DFT results

We ran DD-RSH-CAM on interstitial Pt in zinc-blende InP (F-43m) (remark: a lower state may be missing; a further charge may be stable; this method missed its lab check) and found that its highest thermodynamically stable charge state is 1 e and its lowest thermodynamically stable charge state is 0.00 e.
We ran r2SCAN with HSE06 band edges on an interstitial Cl atom (Cl_i) in argutite (germanium dioxide) (remark: a lower state may be missing; a further charge may be stable) and found that its highest thermodynamically stable charge state is 3 e and its lowest thermodynamically stable charge state is -1 e.
We ran HSE06 on Ti at the Zr position (Ti_Zr) in ferroelectric orthorhombic zirconia (remark: the carriers may be the host's own; a charge may not be stable; this method missed its lab check) and found that its highest thermodynamically stable charge state is 2 e.
We ran DD-RSH-CAM on Sn at the Ga position (Sn_Ga) in GaSb (gallium antimonide) (remark: this method missed its lab check) and found that its highest thermodynamically stable charge state is 1 e and its lowest thermodynamically stable charge state is 0.00 e.
When interstitial F in tetragonal BaTiO3 (P4mm) is calculated with HSE06 (remark: the perfect host is probably unstable at 0 K; a lower state may be missing; the guest may have taken a host atom's site; a further charge may be stable; this method missed its lab check), the highest thermodynamically stable charge state is 2 e.
We ran DD-RSH-CAM on an interstitial Mn atom (Mn_i) in sinoite (disilicon dinitride oxide) (remark: a lower state may be missing; this method missed its lab check) and found that its highest thermodynamically stable charge state is 2 e and its lowest thermodynamically stable charge state is -3 e.
We ran HSE06 on an interstitial Mg atom (Mg_i) in α-aluminum fluoride (R-3c) (remark: a further charge may be stable; a lower state may be missing; this method missed its lab check) and found that its highest thermodynamically stable charge state is 2 e.
We ran DD-RSH-CAM on Al on Hf's site in HfO2 (Pca21) (remark: this method missed its lab check) and found that its highest thermodynamically stable charge state is 1 e and its lowest thermodynamically stable charge state is -1 e.
When an interstitial P atom (P_i) in B-tantalum pentoxide (C2/c) is calculated with r2SCAN with HSE06 band edges (remark: a lower state may be missing; a further charge may be stable), the highest thermodynamically stable charge state is 5 e.
We ran r2SCAN with HSE06 band edges on La at the Al position (La_Al) in AlN (aluminum nitride) and found that its highest thermodynamically stable charge state is 1 e and its lowest thermodynamically stable charge state is 0.00 e.
We ran DD-RSH-CAM on Re at the Mo position (Re_Mo) in molybdenite (molybdenum disulfide) (P6_3/mmc) and found that its highest thermodynamically stable charge state is 1 e and its lowest thermodynamically stable charge state is 0.00 e.
When P on In's site in zinc-blende InSb (F-43m) is calculated with HSE06 (remark: a charge may not be stable; a lower state may be missing; a further charge may be stable; this method missed its lab check), the highest thermodynamically stable charge state is 2 e.